| Compound | Functional | Remark | Result |
|---|---|---|---|
| amorphous Hf-La-Al-O-N (cation ratio Hf:La:Al = 71:23:6, N/(N+O) = 0.36) | r2SCAN+rVV10 | a learned potential made the glass | electronic dielectric constant 5.26; static dielectric constant 23.8 |
| amorphous Ge–Te–S (32 at.% Ge, 30 at.% Te and 38 at.% S) | r2SCAN+rVV10 | a learned potential made the glass; this method failed its lab check; its conductivities tend to be low | Allen-Feldman thermal conductivity (100 K) 0.130 W/(m K); Allen-Feldman thermal conductivity (150 K) 0.140 W/(m K); Allen-Feldman thermal conductivity (200 K) 0.145 W/(m K); Allen-Feldman thermal conductivity (250 K) 0.148 W/(m K); Allen-Feldman thermal conductivity (400 K) 0.151 W/(m K); Allen-Feldman thermal conductivity (500 K) 0.152 W/(m K) |